* N_O in a-InGaZnO4, at an O position whose bonds measured 1.83 and 1.85 Å to Ga and 1.96 Å to Zn before the defect was introduced: HSE06 hybrid DFT (remark: a learned potential made the glass; not checked against measurements, and a related check on crystals missed; the RPA puts such levels lower in energy; one site in one model) charge-state transition level (+1/−1) under the CBM 0.96 eV